Formula; Symmetry; Theory; Result
BeZn3Se4; Pm; GW (G₀W₀@HSE06); calculated direct band gap 3.469 eV
Ag2Te2Se; C2/m; PBEsol; "shortest Se–X distance (X in the first shell) 2.775 Å; distance from selenium to the furthest atom in its first coordination sphere 2.783 Å"
YSc2Al6; P6/mmm; MACE-MPA-0 (machine-learned potential); "elastic stiffness constant C44 69.53 GPa; Poisson's ratio (Hill) 0.172; isotropic aggregate VP 7.022 km/s; polycrystalline shear wave velocity 4.418 km/s; Debye temperature from elastic constants 541.1 K"
LaAu3Cu2; P6/mmm; PBEsol; heat of formation -0.37 eV per atom